PBEsol on r2SCAN+rVV10 geometries predicts that a freestanding Hf$_{0.5}$Zr$_{0.5}$O$_2$ membrane with (001) faces and 4 cation layers, derived from the polar oIII polymorph (Pca2_1) (polar axis along c, alternating Hf/Zr layers, uptake of 2 H$_2$O per 26 Å² on each face, face polarity labels taken from the as-cut slab) (remark: not checked against measurements) has an E$_{rel}$ of the parent crystal (reference: bulk monoclinic P21/c) of 55.8 meV per cation.
PBEsol on r2SCAN+rVV10 geometries predicts that a free-standing (011) film of 8 cation layers cut from polar orthorhombic (Pca21) HfO2 (polar axis c, with 1 NH3 taken up on each face per 37 Å² cell) (remark: not checked against measurements) has an E$_{rel}$ of the parent crystal (reference: bulk monoclinic P21/c) of 60.0 meV per cation.
PBEsol on r2SCAN+rVV10 geometries predicts that a slab model of the tetragonal ZrO$_2$ (112) surface (P42/nmc, free-standing, 8 cation layers) (indexed with a = 3.6 Å, b = 3.6 Å, c = 5.2 Å, coverage of 3 NH$_3$ per 37 Å² on each surface) (remark: not checked against measurements) has an E$_{rel}$ of the parent crystal (reference: bulk monoclinic P21/c) of 78.7 meV per cation.